Computed values

According to PET-MAD-S 1.6+D3(BJ) (machine-learned potential), MgHg3SeTe3 [R3m] has an elastic constant C44 of 10.38 GPa, a Poisson's ratio (Hill average) of 0.373, a longitudinal speed of sound in a polycrystal of 2.914 km/s, a transverse speed of sound in a polycrystal of 1.313 km/s and an elastic Debye temperature of 137.9 K.

According to PET-OMat-S (machine-learned potential), InGa5B2Sb8 [R3m] has an elastic constant C44 of 24.68 GPa, a Poisson's ratio (Hill average) of 0.271, a Vickers hardness (empirical estimate) of 4.064 GPa, a longitudinal speed of sound in a polycrystal of 3.961 km/s, a transverse speed of sound in a polycrystal of 2.220 km/s and an elastic Debye temperature of 243.1 K.

At the MACE-MPA-0 (machine-learned potential) level, Sc3Sb2Te [P-3m1] shows an elastic constant C44 of 51.80 GPa, a Poisson's ratio (Hill average) of 0.241, a longitudinal speed of sound in a polycrystal of 4.586 km/s, a transverse speed of sound in a polycrystal of 2.680 km/s and an elastic Debye temperature of 299.9 K.

At the HISS level, BaCdO2 [P4/mmm] shows an elastic constant C44 of 50.82 GPa, a Poisson's ratio (Hill average) of 0.293, a longitudinal speed of sound in a polycrystal of 4.938 km/s, a transverse speed of sound in a polycrystal of 2.673 km/s and an elastic Debye temperature of 344.6 K.

According to PET-OMat-S (machine-learned potential), Pd3Ni3Ag2AuGa6 [R3] has an elastic constant C44 of 28.48 GPa, a Poisson's ratio (Hill average) of 0.359, a longitudinal speed of sound in a polycrystal of 4.158 km/s, a transverse speed of sound in a polycrystal of 1.953 km/s and an elastic Debye temperature of 259.4 K.

At the PET-OMat-S (machine-learned potential) level, PbGe3 [P-4m2] shows an elastic constant C44 of 31.30 GPa, a Poisson's ratio (Hill average) of 0.285, a longitudinal speed of sound in a polycrystal of 3.539 km/s, a transverse speed of sound in a polycrystal of 1.939 km/s and an elastic Debye temperature of 210.6 K.

According to SevenNet-0 (machine-learned potential), CoGe4 [P3121] has an elastic constant C44 of 23.35 GPa, a Poisson's ratio (Hill average) of 0.392, a longitudinal speed of sound in a polycrystal of 4.106 km/s, a transverse speed of sound in a polycrystal of 1.732 km/s and an elastic Debye temperature of 229.0 K.

At the MACE-MPA-0 (machine-learned potential) level, MgCu2TiSe4 [I-4] shows an elastic constant C44 of 20.36 GPa, a Poisson's ratio (Hill average) of 0.364, a longitudinal speed of sound in a polycrystal of 4.035 km/s, a transverse speed of sound in a polycrystal of 1.866 km/s and an elastic Debye temperature of 218.3 K.

According to HSE06, MgBeMn2Te4 [R3m] (remark: not the ground state) has an elastic constant C44 of 12.40 GPa, a largest spin moment on one atom of 4.663 μB, a Poisson's ratio (Hill average) of 0.340, a longitudinal speed of sound in a polycrystal of 3.742 km/s, a transverse speed of sound in a polycrystal of 1.845 km/s and an elastic Debye temperature of 197.5 K.

According to MACE-MPA-0 (machine-learned potential), Y6FeO12 [R-3] has an elastic constant C44 of 37.25 GPa, a Poisson's ratio (Hill average) of 0.350, a longitudinal speed of sound in a polycrystal of 6.142 km/s, a transverse speed of sound in a polycrystal of 2.948 km/s and an elastic Debye temperature of 412.8 K.

At the PET-OMat-S (machine-learned potential) level, Mo3Re5 [P4/mmm] shows an elastic constant C44 of 112.0 GPa, a Poisson's ratio (Hill average) of 0.357, a longitudinal speed of sound in a polycrystal of 5.104 km/s, a transverse speed of sound in a polycrystal of 2.404 km/s and an elastic Debye temperature of 323.9 K.

According to PET-OMat-S (machine-learned potential), Mn3FeAl4 [P4/mmm] (remark: doubtful: it relaxed to a cell whose proportions differ from the given one's by over 8%) has an elastic constant C44 of 119.7 GPa, a Poisson's ratio (Hill average) of 0.273, a longitudinal speed of sound in a polycrystal of 6.783 km/s, a transverse speed of sound in a polycrystal of 3.791 km/s and an elastic Debye temperature of 535.1 K.

According to SevenNet-l3i5 (machine-learned potential), Nb4Ag [I4/m] has an elastic constant C44 of 39.82 GPa, a Poisson's ratio (Hill average) of 0.399, a longitudinal speed of sound in a polycrystal of 4.600 km/s, a transverse speed of sound in a polycrystal of 1.888 km/s and an elastic Debye temperature of 241.2 K.

At the MACE-MPA-0 (machine-learned potential) level, VPt3 [P63/mmc] shows an elastic constant C44 of 60.49 GPa, a Poisson's ratio (Hill average) of 0.334, a longitudinal speed of sound in a polycrystal of 4.481 km/s, a transverse speed of sound in a polycrystal of 2.237 km/s and an elastic Debye temperature of 303.6 K.

At the PET-OMat-S (machine-learned potential) level, Cd3Hg2S4Se [I-4m2] shows an elastic constant C44 of 24.47 GPa, a Poisson's ratio (Hill average) of 0.349, a longitudinal speed of sound in a polycrystal of 3.524 km/s, a transverse speed of sound in a polycrystal of 1.696 km/s and an elastic Debye temperature of 188.8 K.

According to SevenNet-0 (machine-learned potential), BaTl2Se2O8 [R-3m] has an elastic constant C44 of 4.79 GPa and a Poisson's ratio (Hill average) of 0.404.

According to MACE-MPA-0 (machine-learned potential), HgScAu [P-62m] has an elastic constant C44 of 24.97 GPa, a Poisson's ratio (Hill average) of 0.374, a longitudinal speed of sound in a polycrystal of 2.968 km/s, a transverse speed of sound in a polycrystal of 1.333 km/s and an elastic Debye temperature of 163.2 K.

At the PET-OMat-S (machine-learned potential) level, Fe7Pt3PdNi3 [P4mm] shows an elastic constant C44 of 124.1 GPa, a Poisson's ratio (Hill average) of 0.265, a longitudinal speed of sound in a polycrystal of 5.104 km/s, a transverse speed of sound in a polycrystal of 2.885 km/s and an elastic Debye temperature of 410.6 K.

According to PET-OMAD-S (machine-learned potential), Ta5Hf3 [P4/mmm] has an elastic constant C44 of 32.35 GPa, a Poisson's ratio (Hill average) of 0.415, a longitudinal speed of sound in a polycrystal of 3.165 km/s, a transverse speed of sound in a polycrystal of 1.208 km/s and an elastic Debye temperature of 152.9 K.

At the SevenNet-0 (machine-learned potential) level, La3ZnN [P4/mmm] shows an elastic constant C44 of 21.62 GPa, a Poisson's ratio (Hill average) of 0.357, a longitudinal speed of sound in a polycrystal of 3.354 km/s, a transverse speed of sound in a polycrystal of 1.579 km/s and an elastic Debye temperature of 180.4 K.

According to PET-OMat-S (machine-learned potential), Fe2Pd9Cu [P4/mmm] has an elastic constant C44 of 86.74 GPa, a Poisson's ratio (Hill average) of 0.325, a longitudinal speed of sound in a polycrystal of 4.567 km/s, a transverse speed of sound in a polycrystal of 2.325 km/s and an elastic Debye temperature of 317.1 K.

At the PET-OMat-S+D3(BJ) (machine-learned potential) level, ZrSn4S4Se6 [P3m1] shows an elastic constant C44 of 8.70 GPa and a Poisson's ratio (Hill average) of 0.249.

According to r²SCAN, TiCuNiGa [F-43m] has an elastic constant C44 of 105.3 GPa and a Poisson's ratio (Hill average) of 0.347.

According to MACE-MPA-0 (machine-learned potential), Rb3NbO8 [I-42m] has an elastic constant C44 of 15.18 GPa, a Poisson's ratio (Hill average) of 0.306, a longitudinal speed of sound in a polycrystal of 4.125 km/s, a transverse speed of sound in a polycrystal of 2.183 km/s and an elastic Debye temperature of 278.6 K.